Relaxed structures from a DFT study of interstitial H near the interface of amorphous Al2O3 on amorphous SiO2

They can include metastable forms and reference structures, such as a clean host or a free molecule. Learned potentials proposed many of the starting structures, and made any amorphous part.

A periodic cell (Al52HO148Si35, charge -1), relaxed in r2SCAN:
236
Lattice="11 0 0 0 11 0 0 0 24.3453" pbc="T T T"
Al 2.417 8.401 0.022
Al 5.339 1.007 0.107
Al 2.49 2.928 0.133
O 2.885 6.371 0.183
Si 7.118 7.437 0.234
O 1.038 1.968 0.38
Si 8.915 5.196 0.418
O 4.211 8.725 0.359
O 4.055 2.16 0.499
Al 6.013 4.825 0.561
O 2.399 10.319 0.594
Al 0.896 0.224 0.758
Al 10.51 2.831 0.847
O 7.668 4.367 1.132
O 9.413 1.579 1.183
O 6.071 6.553 1.174
Al 9.843 7.806 1.22
O 8.077 8.338 1.239
Al 3.841 10.02 1.602
O 5.139 0.208 1.73
O 9.528 6.088 1.666
O 1.869 8.013 1.682
O 2.64 3.72 1.765
Al 2.385 6.329 1.916
O 5.447 4.108 2.054
Al 4.174 2.954 2.159
O 10.911 3.55 2.417
O 0.626 10.87 2.508
Al 8.497 1.278 2.571
O 10.514 8.547 2.605
Al 7.404 9.099 2.827
O 7.489 10.843 2.791
O 1.185 5.553 2.932
Al 5.429 6.78 2.905
Al 1.261 9.194 2.87
Al 7.133 4.117 2.983
Al 10.318 5.167 2.982
O 5.795 8.468 2.966
O 7.079 2.281 3.111
Al 1.516 3.696 3.185
O 3.683 6.438 3.178
O 3.072 9.87 3.175
Al 5.918 0.871 3.256
O 4.41 2.007 3.624
O 8.755 4.399 3.681
Al 0.316 0.879 3.918
O 1.654 2.001 3.883
O 6.356 5.611 3.921
O 9.592 1.351 3.969
O 8.38 8.378 4.08
O 10.176 6.265 4.339
Al 10.195 7.995 4.327
O 2.742 4.079 4.441
O 0.982 8.543 4.511
Al 3.858 10.271 4.684
O 5.537 10.836 4.677
Al 3.018 5.764 4.778
Al 3.145 2.338 4.977
Al 9.125 5.179 5.339
Al 9.402 2.351 5.42
O 10.872 3.282 5.424
O 0.235 10.89 5.449
O 2.982 0.523 5.591
O 3.549 8.787 5.615
Al 6.211 5.93 5.75
O 4.395 5.711 5.821
Al 7.877 8.205 5.791
O 8.363 3.632 6.05
O 7.997 6.379 6.008
Al 1.861 8.315 5.974
O 1.979 6.578 6.143
O 6.096 7.72 6.149
O 7.96 10.027 6.106
Al 6.489 0.018 6.224
O 9.832 8.343 6.178
Al 9.685 10.405 6.44
Al 1.585 0.14 6.579
O 6.543 1.655 6.615
O 9.476 1.21 6.747
O 3.517 2.948 6.673
O 10.286 5.456 6.728
Al 4.715 8.498 6.891
Al 10.98 3.907 7.028
O 6.09 4.583 7.01
Al 7.102 3.158 7.151
Al 4.326 4.535 7.259
O 1.67 9.503 7.347
O 5.58 9.979 7.255
Al 9.799 6.89 7.612
O 1.257 1.439 7.698
O 1.546 4.216 7.684
Al 1.823 5.93 7.874
Al 2.515 2.785 8.246
O 10.111 10.455 8.185
Al 10.498 1.29 8.336
O 3.536 5.849 8.337
O 10.119 3.089 8.371
O 0.431 6.951 8.469
O 8.743 8.1 8.512
O 3.97 8.728 8.518
O 8.7 5.677 8.748
O 7.352 3.282 8.953
O 4.245 3.579 8.958
Al 2.405 9.371 9.014
Al 5.686 9.586 8.996
Al 8.919 9.69 9.227
Al 8.974 4.029 9.34
O 7.302 10.365 9.32
Al 7.73 6.979 9.411
O 6.198 7.888 9.595
O 5.032 0.089 9.717
Al 5.816 3.618 9.831
O 1.911 2.706 9.931
O 2.408 10.848 9.961
Al 3.695 5.305 10.127
O 10.816 1.01 10.175
O 1.722 5.439 10.151
Al 0.637 6.866 10.258
O 1.857 8.198 10.298
O 5.593 5.261 10.383
Al 6.648 0.614 10.519
Al 1.565 1.222 10.819
O 9.503 9.842 10.839
O 8.277 1.196 10.922
O 9.796 4.144 10.876
O 5.895 2.359 11.089
O 7.747 6.72 11.141
O 3.967 6.848 11.087
Al 4.007 10.81 11.119
Si 9.639 0.39 11.21
Al 5.822 6.943 11.196
O 10.275 7.24 11.21
Al 1.493 3.94 11.267
Si 2.902 7.959 11.609
O 3.314 4.126 11.651
O 3.657 9.3 11.864
O 5.789 10.882 11.944
O 3.052 0.951 12.077
O 0.92 2.354 12.181
O 7.584 3.93 12.165
Si 9.005 7.046 12.178
Si 9.159 4.257 12.365
Si 6.437 2.912 12.581
O 0.905 4.935 12.604
O 10.188 0.592 12.715
O 1.961 7.355 12.75
O 5.938 7.756 12.736
O 9.229 5.705 13.047
O 8.49 8.172 13.21
Si 10.774 1.99 13.313
O 5.319 3.83 13.296
Si 3.716 4.013 13.252
O 9.69 3.153 13.378
Si 6.073 0.2 13.512
O 6.861 1.641 13.492
Si 1.659 5.958 13.57
Si 3.216 1.102 13.716
Si 6.966 8.333 13.832
O 3.1 2.694 13.98
O 3.118 5.319 13.985
O 6.831 9.951 14.141
O 4.636 0.501 14.18
O 2.112 0.231 14.488
O 0.155 1.78 14.849
O 0.754 6.347 14.812
O 6.767 7.594 15.238
Si 1.035 0.674 15.63
O 0.171 10.436 16.134
Si 0.099 6.509 16.267
O 10.446 7.982 16.393
O 9.944 5.41 16.534
O 1.794 1.368 16.843
Si 6.39 7.178 16.767
O 5.117 6.166 16.977
H 7.076 10.562 16.961
Si 10.676 9.341 17.228
O 1.227 6.325 17.378
O 7.736 6.514 17.356
O 8.626 1.407 17.744
O 1.793 3.802 17.736
Si 8.911 5.554 17.783
O 3.234 8.214 17.823
O 5.772 8.271 17.761
O 9.302 9.836 17.907
Si 8.068 10.872 17.988
O 8.37 4.067 18.106
Si 1.898 2.271 18.165
Si 4.442 7.122 18.221
Si 1.913 5.286 18.404
O 0.76 9.101 18.389
Si 8.202 2.618 18.74
O 3.376 5.79 18.69
O 3.33 1.984 18.861
Si 2.29 8.942 18.886
O 9.674 6.223 19.064
O 6.654 2.334 19.189
O 2.781 10.448 19.186
O 0.774 1.763 19.253
O 7.393 10.87 19.491
O 0.971 5.155 19.742
Si 3.391 0.738 19.895
O 4.831 7.311 19.869
Si 6.421 1.014 20.123
O 9.126 2.477 20.073
O 4.917 0.479 20.25
Si 10.606 5.789 20.32
O 2.357 8.112 20.288
Si 0.845 1.453 20.855
Si 3.697 7.502 20.977
O 2.421 1.139 21.176
O 9.684 4.779 21.197
O 10.918 0.24 21.379
Si 9.693 3.203 21.397
O 0.009 6.884 21.403
O 6.736 1.456 21.629
O 0.228 2.725 21.659
O 3.357 6.205 21.897
O 4.241 8.611 22.066
O 9.924 9.021 22.129
O 8.731 2.797 22.637
Si 0.014 7.92 22.612
Si 10.076 10.548 22.588
O 8.61 0.177 22.827
Si 7.744 1.533 22.866
O 1.51 8.421 22.935
O 2.488 4.092 23.254
Si 3.43 5.389 23.27
Si 5.043 9.154 23.309
O 5.142 10.729 23.341
O 6.461 8.371 23.485
O 4.959 4.927 23.595
O 8.003 6.251 23.877
O 10.802 10.523 24.021
O 10.48 7.388 24.052
O 6.847 1.778 24.191
O 10.073 4.253 24.266

A periodic cell (Al52HO148Si35, charge +1), relaxed in HSE06:
236
Lattice="11 0 0 0 11 0 0 0 24.3453" pbc="T T T"
Al 2.381 8.396 0.05
Al 5.364 1.003 0.149
Al 2.51 2.909 0.149
O 2.876 6.34 0.21
Si 7.115 7.417 0.267
O 1.052 1.957 0.378
Si 8.887 5.154 0.426
O 4.181 8.707 0.375
O 4.086 2.165 0.527
Al 5.994 4.827 0.607
O 2.362 10.283 0.608
Al 0.867 0.218 0.753
Al 10.518 2.809 0.849
O 9.456 1.53 1.192
O 7.641 4.355 1.165
O 6.059 6.55 1.203
Al 9.836 7.766 1.229
O 8.077 8.306 1.269
O 9.552 6.039 1.649
Al 3.819 10.022 1.609
O 1.854 7.985 1.7
O 5.13 0.193 1.758
O 2.642 3.703 1.775
Al 2.386 6.31 1.941
O 5.435 4.116 2.103
Al 4.173 2.95 2.194
O 10.919 3.549 2.401
O 0.619 10.861 2.503
Al 8.493 1.266 2.559
O 10.506 8.535 2.598
Al 7.401 9.097 2.841
O 7.479 10.84 2.794
Al 5.436 6.774 2.935
Al 1.251 9.189 2.863
Al 7.124 4.111 3.01
Al 10.323 5.148 2.994
O 1.196 5.533 2.973
O 5.804 8.457 3.003
O 7.081 2.271 3.12
Al 1.517 3.683 3.194
O 3.69 6.431 3.19
O 3.069 9.861 3.188
Al 5.923 0.857 3.281
O 4.412 1.982 3.643
O 8.757 4.375 3.697
Al 0.309 0.876 3.903
O 1.644 1.996 3.899
O 9.59 1.35 3.957
O 6.368 5.62 3.959
O 8.384 8.423 4.109
O 10.141 6.279 4.316
Al 10.186 8.006 4.322
O 2.771 4.054 4.431
O 0.974 8.552 4.507
Al 3.867 10.284 4.684
O 5.548 10.848 4.735
Al 3.041 5.736 4.765
Al 3.144 2.326 4.98
Al 9.105 5.207 5.331
Al 9.392 2.396 5.368
O 10.857 3.329 5.39
O 0.23 10.891 5.435
O 2.981 0.523 5.598
O 3.583 8.817 5.654
O 4.407 5.692 5.828
Al 6.208 5.962 5.79
Al 7.876 8.23 5.812
Al 1.892 8.316 5.935
O 7.989 6.408 6.023
O 8.359 3.656 6.058
O 2.002 6.582 6.1
O 6.1 7.761 6.239
O 9.825 8.358 6.176
O 7.936 10.041 6.16
Al 6.476 0.048 6.298
Al 9.674 10.439 6.39
Al 1.576 0.131 6.562
O 9.468 1.244 6.697
O 6.517 1.679 6.712
O 3.51 2.955 6.679
O 10.285 5.49 6.709
Al 10.95 3.932 6.998
Al 4.734 8.582 6.953
O 6.099 4.614 7.07
Al 7.114 3.187 7.166
Al 4.33 4.535 7.262
O 1.69 9.486 7.326
O 5.543 10.077 7.4
Al 9.811 6.929 7.577
O 1.251 1.441 7.674
O 1.516 4.234 7.656
Al 1.818 5.941 7.801
O 10.131 10.483 8.125
Al 2.477 2.81 8.203
Al 10.491 1.309 8.265
O 3.508 5.846 8.334
O 10.117 3.097 8.353
O 0.461 6.978 8.437
O 8.747 8.119 8.499
O 4.012 8.747 8.608
O 8.742 5.691 8.758
O 7.378 3.275 8.979
O 4.248 3.585 8.961
Al 2.393 9.321 8.973
Al 5.744 9.563 9.124
Al 8.926 9.731 9.138
O 7.342 10.518 9.199
Al 9.004 4.047 9.343
Al 7.795 6.988 9.439
O 6.278 7.917 9.663
Al 5.822 3.651 9.799
O 1.892 2.732 9.89
O 2.448 10.847 9.864
O 10.809 0.97 10.121
Al 3.674 5.308 10.115
O 1.712 5.449 10.178
Al 0.645 6.869 10.22
O 1.862 8.208 10.31
Al 6.803 0.76 10.39
O 5.579 5.263 10.389
O 5.285 10.798 10.387
Al 1.496 1.263 10.745
O 9.468 9.822 10.768
O 9.832 4.12 10.88
O 8.341 1.204 10.998
O 5.925 2.316 11.031
O 3.982 6.856 11.089
Al 3.729 10.709 11.138
Si 9.68 0.337 11.194
Al 1.452 3.957 11.25
O 7.764 6.654 11.151
Al 5.848 6.911 11.212
O 10.281 7.199 11.174
O 3.287 4.128 11.636
Si 2.885 7.917 11.63
O 2.829 0.913 12.013
O 3.584 9.266 12.001
O 0.859 2.382 12.111
O 7.596 3.929 12.101
Si 9.035 6.995 12.159
Si 9.177 4.218 12.361
Si 6.448 2.923 12.527
O 0.879 4.878 12.643
O 10.271 0.52 12.68
O 1.935 7.287 12.736
O 5.984 7.717 12.752
O 9.245 5.666 13.05
O 8.56 8.175 13.139
O 5.313 3.827 13.229
Si 3.705 4.004 13.217
Si 10.782 1.954 13.27
O 6.926 1.679 13.409
O 9.656 3.078 13.374
O 4.694 0.448 13.556
Si 3.219 1.077 13.606
Si 1.626 5.919 13.58
Si 7.045 8.439 13.713
O 6.88 10.067 13.704
O 3.145 2.648 13.926
O 3.085 5.269 14.009
Si 6.196 0.436 14.172
O 2.295 0.183 14.554
O 0.248 1.695 14.776
O 0.704 6.381 14.791
O 6.941 7.92 15.234
Si 1.134 0.629 15.604
O 6.1 0.716 15.739
O 0.3 10.373 16.124
H 6.834 1.108 16.231
Si 0.009 6.532 16.223
O 10.367 8.008 16.426
O 9.847 5.426 16.455
O 1.82 1.365 16.828
Si 6.853 7.87 16.841
Si 10.725 9.356 17.244
O 1.167 6.324 17.309
O 5.408 7.293 17.266
O 7.808 6.714 17.437
O 7.125 9.402 17.381
O 8.122 1.197 17.592
O 1.743 3.784 17.689
Si 8.845 5.525 17.733
O 8.196 4.018 17.935
O 3.238 8.359 17.945
O 9.489 10.033 18.015
Si 1.889 2.259 18.146
Si 7.992 10.584 18.116
Si 1.871 5.272 18.287
O 3.425 5.722 18.327
Si 4.233 7.136 18.329
O 0.74 9.002 18.427
Si 8.013 2.541 18.602
O 3.321 2.018 18.858
O 9.707 6.09 18.989
Si 2.222 9.012 19.008
O 0.769 1.756 19.22
O 6.534 2.302 19.241
O 2.619 10.529 19.28
O 7.335 10.802 19.586
O 1.08 5.252 19.707
O 9.07 2.433 19.839
Si 3.344 0.801 19.926
O 4.74 7.29 19.876
O 4.849 0.402 20.206
Si 6.345 0.966 20.163
Si 10.638 5.753 20.276
O 2.346 8.117 20.353
Si 0.82 1.427 20.822
O 9.696 4.707 21.058
Si 3.671 7.527 21.079
O 2.406 1.253 21.195
Si 9.585 3.138 21.224
O 10.987 0.141 21.298
O 10.96 6.839 21.39
O 0.085 2.639 21.587
O 6.614 1.352 21.676
O 3.383 6.198 21.934
O 4.288 8.636 22.076
O 9.931 8.996 22.102
O 8.568 2.829 22.434
Si 10.113 10.528 22.531
Si 10.995 7.88 22.608
O 8.676 0.229 22.72
Si 7.717 1.512 22.827
O 1.507 8.34 22.935
O 2.5 4.068 23.26
Si 3.432 5.366 23.314
Si 5.045 9.153 23.368
O 5.115 10.723 23.398
O 6.457 8.369 23.531
O 4.959 4.914 23.625
O 7.979 6.225 23.902
O 10.447 7.38 24.044
O 10.831 10.524 23.959
O 6.895 1.721 24.199
O 9.986 4.168 24.233

A periodic cell (Al52HO148Si35, net moment 1 μB), relaxed in HSE06:
236
Lattice="11 0 0 0 11 0 0 0 24.3453" pbc="T T T"
Al 2.385 8.449 0.043
Al 5.349 1.024 0.103
Al 2.495 2.934 0.132
O 2.886 6.373 0.198
Si 7.128 7.458 0.251
O 4.181 8.76 0.31
O 1.034 1.979 0.359
Si 8.905 5.209 0.428
O 4.069 2.179 0.492
Al 6.004 4.852 0.579
O 2.363 10.331 0.601
Al 0.856 0.245 0.774
Al 10.511 2.845 0.85
O 7.655 4.391 1.133
O 9.448 1.567 1.196
O 6.074 6.576 1.177
Al 9.852 7.812 1.231
O 8.093 8.351 1.246
Al 3.826 10.048 1.59
O 5.138 0.216 1.713
O 9.541 6.093 1.662
O 1.883 8.031 1.696
O 2.641 3.714 1.759
Al 2.394 6.349 1.928
O 5.442 4.125 2.06
Al 4.175 2.965 2.162
O 10.921 3.568 2.408
O 0.623 10.892 2.522
Al 8.505 1.29 2.575
O 10.528 8.559 2.606
Al 7.413 9.119 2.832
O 7.489 10.861 2.782
O 1.198 5.56 2.933
Al 5.442 6.796 2.915
Al 1.265 9.219 2.877
Al 7.134 4.131 2.987
Al 10.326 5.176 2.984
O 5.81 8.48 2.954
O 7.083 2.295 3.093
Al 5.923 0.883 3.245
Al 1.526 3.709 3.183
O 3.696 6.455 3.177
O 3.077 9.897 3.168
O 4.413 2.008 3.615
O 8.76 4.412 3.677
Al 0.318 0.905 3.931
O 1.656 2.023 3.89
O 6.365 5.624 3.92
O 9.592 1.367 3.975
O 8.395 8.402 4.078
O 10.18 6.28 4.328
Al 10.204 8.009 4.328
O 2.768 4.089 4.423
O 0.986 8.568 4.513
Al 3.866 10.303 4.676
O 5.547 10.856 4.67
Al 3.043 5.77 4.768
Al 3.151 2.353 4.974
Al 9.133 5.196 5.333
Al 9.405 2.372 5.42
O 10.872 3.303 5.417
O 0.242 10.91 5.454
O 2.986 0.545 5.588
O 3.567 8.817 5.604
O 4.411 5.722 5.818
Al 6.225 5.947 5.751
Al 7.894 8.221 5.787
O 8.007 6.396 6.001
Al 1.884 8.338 5.961
O 8.375 3.655 6.051
O 2.003 6.599 6.112
O 6.112 7.737 6.144
O 7.974 10.043 6.099
Al 6.506 0.037 6.214
O 9.838 8.353 6.174
Al 9.692 10.43 6.435
Al 1.593 0.155 6.579
O 6.566 1.673 6.6
O 9.486 1.232 6.744
O 3.522 2.969 6.671
O 10.302 5.477 6.714
Al 4.736 8.529 6.874
Al 10.975 3.922 7.022
O 6.099 4.596 7.004
Al 7.111 3.174 7.145
Al 4.339 4.548 7.254
O 1.694 9.517 7.34
O 5.602 10.001 7.25
Al 9.817 6.908 7.598
O 1.268 1.455 7.696
O 1.542 4.231 7.673
Al 1.836 5.942 7.82
Al 2.515 2.809 8.234
O 10.12 10.478 8.176
Al 10.508 1.309 8.325
O 3.533 5.856 8.322
O 10.125 3.105 8.37
O 0.462 6.955 8.448
O 8.77 8.114 8.507
O 3.996 8.741 8.503
O 8.719 5.694 8.732
O 7.357 3.3 8.946
O 4.254 3.603 8.96
Al 2.43 9.374 9.002
Al 5.708 9.593 8.987
Al 8.939 9.704 9.218
Al 8.975 4.048 9.328
O 7.319 10.363 9.324
Al 7.752 6.994 9.39
O 6.218 7.891 9.583
O 5.055 0.09 9.719
Al 5.826 3.625 9.829
O 1.935 2.716 9.925
O 2.426 10.846 9.955
Al 3.706 5.308 10.106
O 10.832 1.023 10.163
O 1.746 5.437 10.168
Al 0.671 6.863 10.229
O 1.885 8.198 10.291
O 5.606 5.265 10.379
Al 6.667 0.612 10.516
Al 1.58 1.228 10.795
O 9.53 9.857 10.826
O 8.29 1.199 10.911
O 9.762 4.157 10.877
O 5.92 2.372 11.095
O 7.772 6.728 11.118
O 3.989 6.849 11.077
Al 4.012 10.804 11.099
Si 9.655 0.403 11.193
Al 5.84 6.941 11.167
O 10.312 7.238 11.18
Al 1.525 3.943 11.267
Si 2.925 7.957 11.597
O 3.331 4.128 11.664
O 3.678 9.297 11.856
O 5.812 10.873 11.94
O 3.073 0.952 12.059
Si 9.04 7.054 12.133
O 0.94 2.357 12.165
O 7.583 3.949 12.23
Si 9.16 4.273 12.372
Si 6.441 2.915 12.592
O 0.926 4.928 12.61
O 10.192 0.615 12.701
O 5.97 7.744 12.722
O 2.005 7.348 12.756
O 9.245 5.732 13.036
O 8.533 8.207 13.145
Si 10.789 2.006 13.29
O 5.315 3.813 13.322
Si 3.716 3.994 13.258
O 9.726 3.182 13.382
Si 6.076 0.205 13.498
O 6.859 1.639 13.501
Si 1.68 5.955 13.561
Si 3.226 1.082 13.692
Si 7.021 8.347 13.763
O 3.106 2.668 13.983
O 3.12 5.293 14.016
O 6.847 9.953 14.142
O 4.639 0.476 14.172
O 2.117 0.193 14.44
O 0.179 1.773 14.825
O 0.766 6.361 14.803
O 6.891 7.654 15.216
Si 1.041 0.637 15.569
H 7.029 10.139 16.099
O 0.161 10.412 16.082
Si 0.075 6.515 16.231
Si 6.563 6.494 16.298
O 10.449 7.985 16.409
O 9.895 5.449 16.511
O 1.815 1.274 16.807
O 6.868 10.452 16.994
O 5.195 6.779 17.105
Si 10.674 9.361 17.209
O 1.186 6.268 17.361
O 7.699 6.525 17.459
O 8.592 1.4 17.705
O 1.578 3.684 17.706
Si 8.922 5.551 17.807
O 3.202 8.164 17.862
O 9.312 9.866 17.891
Si 8.058 10.871 17.988
Si 1.825 2.161 18.131
O 8.382 4.061 18.076
Si 1.768 5.148 18.346
Si 4.148 6.912 18.294
O 0.766 9.134 18.376
O 3.323 5.525 18.496
Si 8.206 2.61 18.71
O 3.27 2.005 18.84
Si 2.271 8.973 18.905
O 9.69 6.206 19.08
O 2.859 10.439 19.14
O 0.741 1.595 19.215
O 6.662 2.362 19.177
O 7.396 10.891 19.487
O 0.966 5.14 19.75
O 4.731 7.215 19.795
Si 3.397 0.758 19.869
O 9.143 2.472 20.024
Si 6.434 1.045 20.113
O 4.922 0.537 20.22
O 2.365 8.128 20.294
Si 10.599 5.768 20.354
Si 0.835 1.395 20.834
Si 3.694 7.531 21.015
O 2.412 1.092 21.143
O 9.675 4.745 21.197
O 10.895 0.233 21.415
Si 9.714 3.163 21.364
O 0.03 6.848 21.431
O 6.761 1.467 21.614
O 0.268 2.726 21.56
O 3.381 6.237 21.92
O 4.356 8.648 21.982
O 9.953 8.992 22.118
O 8.809 2.7 22.614
Si 0.042 7.908 22.627
Si 10.06 10.513 22.609
O 8.577 0.104 22.827
Si 7.763 1.491 22.859
O 1.547 8.41 22.912
O 2.509 4.102 23.25
Si 3.439 5.403 23.298
Si 5.059 9.185 23.301
O 5.135 10.757 23.323
O 6.465 8.401 23.512
O 4.971 4.953 23.596
O 8.017 6.281 23.887
O 10.789 10.497 24.034
O 10.525 7.408 24.074
O 6.869 1.764 24.173
O 10.037 4.247 24.26

A periodic cell (Al52HO148Si35, charge -1), relaxed in HSE06:
236
Lattice="11 0 0 0 11 0 0 0 24.3453" pbc="T T T"
Al 5.318 1.022 0.107
Al 2.47 2.93 0.147
Al 2.374 8.43 0.054
O 2.864 6.366 0.212
Si 7.112 7.44 0.252
O 1.022 1.965 0.394
Si 8.896 5.194 0.429
O 4.176 8.728 0.353
O 4.032 2.163 0.514
Al 5.995 4.83 0.57
O 2.373 10.318 0.621
Al 0.871 0.228 0.796
Al 10.495 2.828 0.869
O 7.646 4.378 1.144
O 9.422 1.566 1.222
O 6.061 6.558 1.183
Al 9.845 7.797 1.23
O 8.079 8.335 1.249
Al 3.831 10.03 1.607
O 5.132 0.216 1.731
O 9.52 6.08 1.673
O 1.866 8.018 1.71
O 2.626 3.717 1.777
Al 2.378 6.335 1.94
O 5.433 4.108 2.059
Al 4.159 2.957 2.17
O 10.909 3.556 2.428
O 0.625 10.877 2.545
Al 8.495 1.278 2.6
O 10.518 8.543 2.613
Al 7.406 9.104 2.836
O 7.481 10.849 2.802
O 1.181 5.553 2.947
Al 5.428 6.783 2.914
Al 1.259 9.203 2.891
Al 7.125 4.123 2.987
Al 10.31 5.165 2.991
O 5.803 8.467 2.964
O 7.074 2.285 3.114
Al 1.511 3.705 3.201
O 3.682 6.444 3.192
O 3.076 9.879 3.185
Al 5.912 0.878 3.257
O 4.403 2.008 3.629
O 8.747 4.402 3.691
Al 0.316 0.893 3.946
O 1.649 2.015 3.904
O 6.352 5.614 3.922
O 9.59 1.355 3.996
O 8.387 8.396 4.088
O 10.169 6.271 4.338
Al 10.196 7.998 4.336
O 2.75 4.086 4.446
O 0.98 8.553 4.529
Al 3.86 10.292 4.691
O 5.539 10.852 4.686
Al 3.031 5.766 4.789
Al 3.145 2.349 4.986
Al 9.126 5.19 5.346
Al 9.409 2.369 5.435
O 10.873 3.306 5.425
O 0.243 10.9 5.469
O 2.982 0.538 5.599
O 3.561 8.81 5.624
O 4.407 5.715 5.826
Al 6.218 5.942 5.751
Al 7.891 8.214 5.798
O 7.996 6.388 6.001
Al 1.877 8.329 5.983
O 8.378 3.648 6.065
O 2.001 6.593 6.146
O 7.973 10.039 6.108
Al 6.504 0.032 6.226
O 6.107 7.732 6.154
O 9.832 8.346 6.184
Al 9.691 10.427 6.447
Al 1.593 0.148 6.595
O 6.569 1.667 6.61
O 3.527 2.961 6.68
O 10.295 5.477 6.727
O 9.49 1.229 6.756
Al 4.735 8.524 6.892
Al 10.984 3.928 7.029
O 6.1 4.589 7.001
Al 7.112 3.17 7.155
Al 4.344 4.544 7.265
O 5.604 9.995 7.264
O 1.696 9.514 7.36
Al 9.819 6.904 7.622
O 1.272 1.455 7.702
O 1.553 4.23 7.68
Al 1.847 5.939 7.873
Al 2.524 2.805 8.243
O 10.123 10.475 8.183
Al 10.515 1.309 8.337
O 3.556 5.859 8.335
O 10.133 3.106 8.372
O 0.459 6.957 8.47
O 8.765 8.114 8.517
O 4 8.739 8.519
O 8.718 5.698 8.744
O 7.367 3.305 8.949
O 4.271 3.6 8.96
Al 2.441 9.382 9.025
Al 5.712 9.593 9.005
Al 8.939 9.705 9.228
Al 8.986 4.05 9.335
O 7.323 10.369 9.329
Al 7.753 6.996 9.415
O 6.224 7.901 9.613
O 5.06 0.093 9.726
Al 5.84 3.636 9.837
O 1.948 2.717 9.931
O 2.436 10.855 9.97
Al 3.729 5.322 10.123
O 1.76 5.446 10.148
O 10.846 1.025 10.165
Al 0.677 6.87 10.255
O 1.897 8.2 10.303
O 5.622 5.278 10.384
Al 6.673 0.621 10.527
Al 1.595 1.233 10.816
O 9.54 9.859 10.828
O 8.306 1.202 10.901
O 9.796 4.161 10.871
O 5.931 2.379 11.091
O 7.784 6.728 11.138
O 4.005 6.856 11.101
Al 4.039 10.819 11.13
Si 9.668 0.404 11.194
Al 5.861 6.95 11.217
O 10.313 7.246 11.192
Al 1.539 3.948 11.267
Si 2.938 7.965 11.615
O 3.349 4.143 11.655
O 3.694 9.304 11.863
O 5.809 10.908 11.951
O 3.084 0.963 12.077
O 0.951 2.366 12.169
O 7.607 3.95 12.189
Si 9.049 7.057 12.162
Si 9.182 4.272 12.366
Si 6.465 2.925 12.587
O 0.945 4.948 12.592
O 10.214 0.611 12.695
O 2.001 7.363 12.76
O 6 7.729 12.772
O 9.269 5.723 13.037
O 8.554 8.201 13.173
Si 10.802 2.001 13.298
O 5.343 3.84 13.302
Si 3.744 4.022 13.253
O 9.734 3.173 13.37
Si 6.111 0.217 13.52
O 6.892 1.657 13.49
Si 1.685 5.966 13.569
Si 3.257 1.112 13.714
Si 7.046 8.345 13.832
O 3.134 2.702 13.978
O 3.138 5.319 13.999
O 6.877 9.959 14.105
O 4.674 0.516 14.184
O 2.163 0.235 14.478
O 0.19 1.765 14.824
O 0.771 6.343 14.807
O 6.935 7.631 15.256
Si 1.044 0.631 15.59
O 0.233 10.344 16.02
Si 0.048 6.502 16.23
O 10.415 7.966 16.374
O 9.899 5.4 16.48
H 6.99 0.095 16.573
O 1.742 1.296 16.856
Si 6.767 7.636 16.884
O 5.296 6.992 17.204
Si 10.617 9.364 17.163
O 1.167 6.296 17.362
O 7.729 6.48 17.458
O 6.972 9.041 17.552
O 8.525 1.28 17.748
O 1.576 3.727 17.722
O 9.27 9.925 17.742
Si 7.759 10.622 17.746
Si 8.902 5.472 17.769
O 3.159 8.237 17.904
O 8.364 3.988 18.039
Si 1.769 2.201 18.167
Si 1.797 5.199 18.338
Si 4.159 7.013 18.305
O 3.356 5.595 18.413
O 0.688 9.132 18.368
Si 8.175 2.51 18.668
O 3.213 2.03 18.869
Si 2.18 9.008 18.931
O 9.724 6.112 19.033
O 6.628 2.36 19.216
O 2.731 10.483 19.215
O 0.688 1.67 19.269
O 7.144 10.797 19.305
O 1.042 5.2 19.777
O 4.668 7.258 19.847
Si 3.319 0.798 19.917
Si 6.37 0.984 20.044
O 9.109 2.485 20.022
O 4.829 0.583 20.287
Si 10.62 5.769 20.328
O 2.288 8.152 20.32
Si 0.77 1.416 20.878
Si 3.611 7.548 21.037
O 2.353 1.163 21.199
O 9.711 4.771 21.213
O 10.905 0.186 21.448
Si 9.632 3.189 21.353
O 10.981 6.9 21.39
O 6.786 1.274 21.567
O 0.155 2.691 21.659
O 3.318 6.237 21.935
O 4.266 8.639 22.044
O 9.883 8.996 22.201
O 8.645 2.812 22.579
Si 10.994 7.899 22.632
Si 10.06 10.521 22.66
Si 7.715 1.513 22.825
O 8.634 0.198 22.939
O 1.498 8.398 22.946
O 2.479 4.097 23.27
Si 3.408 5.399 23.303
Si 5.029 9.163 23.327
O 5.099 10.732 23.366
O 6.44 8.38 23.515
O 4.941 4.951 23.604
O 7.992 6.257 23.891
O 6.798 1.804 24.128
O 10.493 7.346 24.074
O 10.802 10.46 24.084
O 10.029 4.226 24.278
